Calculated properties

Crystal; Space group; System; Functional; Remark; Result
ordered Hf₀.₅Zr₀.₅O₂; Pc, monoclinic; W_Hf-Ga_Hf complex, polar orthorhombic phase, Hf and Zr in alternate (001) planes, charge -1, spin 1, about C1 symmetry, nucleus: Zr with 7 O at 2.02 to 2.31 Å, 3.41 Å from the atom with the most spin; PBEsol on HSE06 geometries; -; spin density integrated over the atom's Voronoi cell 0.011 electrons
MoO₂I₂ adsorbed on the Mo(110) surface precovered with 14.3 × 10^14 Zn atoms/cm²; -; surface cell area 1.12 nm²; r2SCAN+rVV10//rev-vdW-DF2; "the same calculation in rev-vdW-DF2 missed its lab check on clean surfaces; an adsorbed state may be short-lived; it may split as it lands"; "surface binding energy of the adsorbate, E_b (negative if bound) -2.21 eV; ΔΔE_ads vs. clean surface (positive = weaker binding) 4.79 eV"
HfB₂; P6/mmm, hexagonal; N bound to the B vacancy, N adjacent to 2 B; DFT-r2SCAN; not checked against measurements; "binding energy of interstitial nitrogen to the vacancy excluding ZPE (positive for attraction) 2.80 eV; E_b of interstitial N to the vacancy (with ZPE, E_b > 0 for attraction) 2.85 eV"
4H-SiC(11-20) with 1.9 I per nm² adsorbed onto the initially bare surface; -; reaction 1/2 I2(g) → I(surface), 1.07 nm² surface cell; HSE06//r2SCAN+rVV10; r2SCAN+rVV10 missed its lab check on metals; mean differential reaction energy over the range from zero to this coverage -1.29 eV
MgO; -; C_O defect, total spin moment of 3 μB in the +1 charge state and 2 μB in the 0 charge state; r2SCAN + one-dimensional multiphonon theory with HSE06 coupling; "the carrier changes its orbital on the way; such values missed their lab check badly, and real capture can be far faster"; hole capture cross-section σ_p at room temperature via direct multiphonon emission, defect charge q = 0 before capture 1.6e-16 cm²
a-GaZnO (Ga:Zn = 1:2); -; "O atom (neighbours Ga at 1.81 Å (which has 4 O), Zn at 1.91 Å (4 O), Zn at 1.93 Å (4 O); 3.76 Å from the defect) at an O vacancy (charge 0; the missing O was bonded to 2 Ga and 1 Zn; nearest metals Ga at 1.6 Å, Ga at 1.6 Å, Zn at 2.9 Å, Zn at 3.4 Å and Zn at 3.4 Å)"; r2SCAN with half a core hole; "such values missed their lab check; a learned potential made the glass; includes a lasting rearrangement of the glass"; "shift in the O K-edge absorption threshold with respect to the same atom without the defect -0.17 eV; shift in the center of gravity of the O K-edge absorption relative to the same atom without the defect 0.55 eV"
gaseous SiCl2(OEt); -; name: dichloro(ethoxo)silicon; binary-encounter-Bethe (BEB) theory on G0W0 levels//ωB97X-D3(BJ); not checked against measurements; peak position of the electron-impact ionization cross section 73 eV
amorphous form of Ga₂O₃; -; Ga atom (bonded to 5 O at 1.88 to 2.01 Å), undefected host, quenched structure no. 8; HSE06 on r2SCAN geometries; "such values missed their lab check; a learned potential made the glass; the sign means little, as η is near 1"; nuclear quadrupole coupling constant C_Q of ⁷¹Ga -18.8 MHz
luzonite Ga₀.₇₅Al₀.₂₅As; -; Be_Al defect, ordered alloy, chemical potentials referenced to the elemental phases; DFT-HSE06; not checked against measurements; "defect formation enthalpy with the Fermi energy at midgap 0.66 eV; stable charge state q at midgap E_F -1 e; defect formation energy ΔH_D,q (q = -1, E_F = E_V) 1.49 eV"
AlN(10-10) with NH₂ on every surface Al and H on every surface N, one per atom; -; reaction N-H* + SiCl4 → N-SiCl3* + HCl (first ligand exchange), 0.93 nm² surface cell; ωB97M-V//r2SCAN+rVV10; not checked against measurements; "energy of adsorption before reaction, with negative values for bound states -1.08 eV; reaction energy from separated reactants to separated products -0.25 eV; E(adsorbed products) − E(separated reactants), before desorption -0.68 eV; energy needed to release the adsorbed product into the gas phase 0.43 eV"
first transition state in the aqueous cleavage of the Ga-O bond of Ga(OH)2(H2O)-OGa(OH)2(H2O) (a cluster model of Ga2O3) by two HF; -; "3 further explicit waters, etchant at 1 mol/L, its parts already together, a path on which the metal first binds the new group; at this point: Ga-F forms"; ωB97M-V/SMD//B3LYP-D4; -; "Ga–O(leaving group) Wiberg bond index 0.46; Ga-F WBO (bond being formed) 0.15"
H₂ on the (111) face of fluorinated bixbyite In₂O₃ with 3.4 bridging F/nm²; -; 0.56 intact molecules per nm²; RPBE-D3//r2SCAN+rVV10; not checked against measurements; adsorption energy, negative when adsorption is favourable -0.08 eV
the reaction Si2H6* → SiH3SiH2* + H* on Si-terminated MnP-type RhSi(011) (axes b < a < c) precovered with 4.4 CH2CHCH2 per nm²; -; 1.58 nm² cell; rev-vdW-DF2; "this method missed its lab check on clean surfaces' barriers; the layer rearranges into a higher form than its reference, and a lower one may exist; the barrier may be too high, as the path starts above the reactants' lowest state; the saddle is mainly another motion than the bond's breaking"; E_a,rev (from separately adsorbed products) 2.06 eV
H₃O⁺-assisted Si–O bond cleavage by H₃PO₄ in the low-k organosilicate cluster model Si(CH₃)(OH)₂-OSiH₃ in aqueous solution; -; 1 M pre-complexed etchant, +3 explicit H2O, associative route; ωB97M-V/C-PCM//B3LYP-D4; this method missed its lab check; "complexation free energy at 25 °C (reactant complex minus separated reactants) 21.4 kJ/mol; G(TS1) − G(separated reactants) for Si–O bond formation with H transfer at 25 °C 95.2 kJ/mol; Gibbs free energy change for forming the intermediate adduct from the separated reactants at 25 °C 91.2 kJ/mol; ΔG‡ of the second TS (Si–O scission with H transfer, 25 °C) measured from the separated reactants 89.9 kJ/mol; ΔG(separated reactants → product complex) at 25 °C 46.1 kJ/mol"
clean RuAl(110); -; ordered monolayer of the alkyne C14H26 (R-C≡CH → RCC* + ½ H2, R = dodecyl), molecules packed at 5.32 per nm², 2 to a cell; optB88-vdW on rev-vdW-DF2 geometries; "this kind of calculation missed its lab check; r2SCAN+rVV10's magnetism here may be an artefact; such changes were mostly too negative; noisy by about 0.05 eV"; Φ_coated − Φ_uncoated -1.20 eV
amorphous Ga-Zn oxide (Ga:Zn = 2:1); -; "O atom (of a hydroxyl; neighbours Zn at 2.03 Å (which has 4 O), Ga at 2.09 Å (5 O), Zn at 2.09 Å (4 O); H at 0.973 Å; 0.97 Å from the defect) at interstitial H (charge +1; as a hydroxyl; nearest metals Ga at 2.3 Å, Zn at 2.5 Å, Zn at 2.5 Å, Ga at 2.9 Å and Ga at 3.1 Å), 1 eV broadening, energy scale calibrated to ZnO's measured peak"; r2SCAN with half a core hole; "such values missed their lab check; a learned potential made the glass"; "photon energy at which the O K-edge absorption cross section first reaches 0.25 Mb 534.26 eV; absorption-weighted mean photon energy ⟨E⟩ at the O K edge from 528 to 548 eV 540.24 eV; position of the 1st of 4 absorption peaks at the O K edge 537.5 eV; energy position of oxygen K-edge XANES peak 2 of 4 540.1 eV; O K-edge photoabsorption peak location (no. 3 of 4) 545.3 eV; O K-edge NEXAFS peak position (4th of 4) 547.0 eV"
amorphous In-Ga-Zn oxide (In:Ga:Zn = 5:1:6); -; "In atom (bonded to 5 O; 3.27 Å from the defect) at interstitial H (charge -1; as H on metal; nearest metals In at 1.8 Å, Ga at 2.2 Å, Zn at 2.6 Å, Zn at 2.7 Å and Ga at 2.9 Å)"; DFT-r2SCAN; "not checked against measurements; a learned potential made the glass; usually not the lowest form at this charge; without the cell's charged background, about 0.2 eV higher per unit of positive charge; with the core hole its sign may differ"; "ΔE_B(In 1s, initial state) with respect to the pristine-film In average 0.39 eV; initial-state In 1s core-level shift (CLS) from the same atom's binding energy in the pristine structure 0.08 eV"
m-ZrO₂; -; Oᵢ-Cl_O complex, charge -2, spin 1/2, on the O site with 3 Zr at a mean 2.09 Å, about C1 symmetry, nucleus: O with 4 Zr at 2.13 to 2.23 Å, 2.16 Å from the atom with the most spin; r2SCAN on HSE06 geometries; -; "e²qQ/h for ¹⁷O -0.93 MHz; spin density integrated over the atom's Voronoi cell 0.035 electrons"
perovskite-phase KNbO₃; -; epitaxial (111) film, -2% in-plane biaxial strain, R3m symmetry, axes a_pc ≤ b_pc ≤ c_pc; DFT-PBEsol; "not checked against measurements; the cell is polar, so this may be a frozen ferroelectric's response"; point-charge polarization with formal ionic charges 23.1 μC/cm2
Si0.5Ge0.5(100)-(2×1), with one H on each dimer atom; -; "Ga atom (in C2H6Ga; bonded to 2 C, and to Si of the surface) of the adsorbed product of the step Si-H* + GaMe3 → Si-GaMe2* + CH4, coverage 0.82 per nm²"; HSE06 ΔSCF on r2SCAN+rVV10 geometries; "its lab check passed, but had no case like this; one random arrangement of the alloy; its calibration, in a metal, may not carry over; the product may have lower forms"; Ga 2p3/2 core ionization energy (relative to the vacuum level of the surface with no adsorbate, calibrated using one experimental peak) 1121.76 eV
TiTaN₂; I4₁/amd, tetragonal; O hopping between interstitial positions, O kicks out N and takes its lattice site en route; RPBE on rescaled r2SCAN geometries; "not checked against measurements; the real crystal is probably full of vacancies, unlike this ideal one"; "E_m (3D diffusion, without ZPE) 1.20 eV; migration energy E_m for three-dimensional diffusion including r2SCAN ZPE 1.17 eV"
hydroxyl-covered (0001) face of alpha-Al₂O₃ bearing 15.3 bridged OH groups per square nanometre; -; "O atom (bonded to C and Ta; accepting 2 H bonds from O; one of 5 alike) of intact adsorbed Ta(OEt)5, surface coverage 0.73 nm⁻²"; r2SCAN ΔSCF on r2SCAN+rVV10 geometries; not checked against measurements; "core-level O 1s binding-energy shift (relative to O bonded to C and Ta in gaseous Ta(OEt)5) -0.97 eV; initial-state part of the O 1s shift (relative to O bonded to C and Ta in gaseous Ta(OEt)5) -0.13 eV; final-state (screening) part of the O 1s shift (relative to O bonded to C and Ta in gaseous Ta(OEt)5) -0.84 eV"
amorphous Ga-Zn oxide (Ga:Zn = 1:5); -; "O atom (bonded to 1 Ga and 3 Zn; 3.09 Å from the defect) at an O vacancy (charge 0; the missing O was bonded to 1 Ga and 3 Zn; nearest metals Ga at 1.5 Å, Zn at 1.6 Å, Zn at 2.7 Å, Zn at 2.8 Å and Zn at 3.1 Å)"; HSE06 on r2SCAN geometries; "such values missed their lab check; a learned potential made the glass"; nuclear quadrupole coupling constant C_Q of ¹⁷O -2.60 MHz
monoclinic HfO2; P21/c; Ca on Hf's site next to a vacancy of O, on the O site with 3 Hf neighbours at a mean 2.08 Å, net spin 0 μB at charge 0 and 1 μB at charge -1, in a metastable form at charge -1; DFT-HSE06; "the host also self-traps holes; such values missed their lab check"; emission FWHM at 0 K for hole capture in charge state -1 0.53 eV
amorphous In-Ga oxide (In:Ga = 2:1); -; "In atom (bonded to 6 O; to 5 O without the defect; 2.07 Å from the defect) at an O vacancy (charge +2; the missing O was bonded to 3 In and 1 Ga; nearest metals Ga at 1.8 Å, In at 2.1 Å, In at 2.1 Å, In at 2.6 Å and Ga at 3.8 Å)"; LAK on r2SCAN geometries; "such values missed their lab check, which had only other elements; a learned potential made the glass; includes a lasting rearrangement of the glass"; C_Q(¹¹⁵In) -174 MHz
amorphous Zn₂SiO₄ network; -; reaction Si-O + H2 → Si-H + H-O of one molecule with one Si-O bond, one reaction site chosen for a low transition state: 1.62 Å bond, attacked Si 4-fold coordinated by O, leaving O linked to 1 Si and 2 Zn, making angles of 120° and 141° with the bond; r2SCAN on r2SCAN+rVV10 geometries; "the same calculation in r2SCAN+rVV10 missed its lab check on reaction energies; a learned potential made the glass; other bonds change too; the search is unsure in glasses with a metal; reducing the cations instead may be far more favourable; the attacked bond doesn't fully break"; ΔE_rxn (vs. free molecule + empty glass, negative = favourable) 1.04 eV
bare hexagonal La₂O₃(0001); -; ordered monolayer of the amine C10H6F17N (R-NH2 → RNH2*, R = 1H,1H,2H,2H-perfluorodecyl), molecules packed at 2.49 per nm², 1 to a cell; rev-vdW-DF2; not checked against measurements; "average reaction energy per adsorbate (uncoated surface and gas as reference, negative = favourable) -1.32 eV; area-normalised energy of reaction between the uncoated substrate and the vapour (negative when exothermic) -3.3 eV/nm²"
In-Ga-Zn oxide (amorphous, 1:2:1 metal atomic ratio); -; "O atom (bonded to 2 Ga and 1 Zn; to 3 Ga and 1 Zn without the defect; 3.19 Å from the defect) at an O vacancy holding two H (charge +2; as one H on metal and a hydroxyl; the missing O was bonded to 2 Ga and 1 Zn; nearest metals Ga at 1.6 Å, Zn at 2.7 Å, Ga at 2.8 Å, Ga at 2.8 Å and Ga at 3.1 Å)"; DFT-r2SCAN; "such values missed their lab check; a learned potential made the glass"; "nuclear quadrupole coupling constant C_Q of ¹⁷O 5.99 MHz; quadrupolar asymmetry parameter η_Q 0.07"
freestanding anatase-phase (I41/amd) TiO₂ nanosheet with (101) faces and 6 cation layers; -; La,F co-doped 2×1 cell, 1 La on Ti and 1 F on O per 39 Å² cell, bare, dopants in the outermost cation layer; LDA on r2SCAN+rVV10 geometries; not checked against measurements; "solution energy (taking up hexagonal La2O3 and HF and giving off rutile TiO2 and H2O) -0.943 eV per La; ΔE_vac(doped) − ΔE_vac(undoped) with ΔE_vac taken as dopant-side face minus far face -1.93 eV"
In-Ga-Zn oxide (amorphous, 1:3:6 metal atomic ratio); -; "O atom (of a hydroxyl; neighbours Zn at 2.02 Å (which has 4 O), Ga at 2.10 Å (5 O), Zn at 2.28 Å (3 O); H at 0.967 Å; 0.97 Å from the defect) at interstitial H (charge -1; as a hydroxyl; nearest metals Zn at 2.3 Å, Zn at 2.5 Å, Ga at 2.6 Å, Ga at 2.6 Å and Zn at 2.7 Å)"; LAK ΔSCF on r2SCAN geometries; "a learned potential made the glass; it may ionize in a larger cell; metals trap two of the electrons, and in HSE06 such forms are almost never as stable as charge +1; without the cell's charged background, about 0.2 eV higher per unit of positive charge"; O 1s core-level binding energy shift relative to the O average in the defect-free film 1.07 eV
reaction of WOCl₂I₂ with HI to form WOClI₃ and HCl in the gas phase; -; -; PW6B95-D3(BJ)//ωB97X-D3(BJ); the same calculation in ωB97M-V missed its lab check on transition metals' reaction enthalpies; enthalpy change from reactants to products at 298 K 4.6 kJ/mol
In-Ga-Zn oxide (amorphous, 4:1:1 metal atomic ratio); -; "O atom (bonded to 3 In and 1 Ga; 2.53 Å from the defect) at an O vacancy (charge +2; the missing O was bonded to 2 In, 1 Ga and 1 Zn; nearest metals Zn at 2.2 Å, Ga at 2.3 Å, In at 2.5 Å, In at 2.5 Å and Ga at 3.2 Å)"; HSE06 on r2SCAN geometries; "such values missed their lab check; a learned potential made the glass; includes a lasting rearrangement of the glass"; nuclear quadrupole coupling constant C_Q of ¹⁷O 2.73 MHz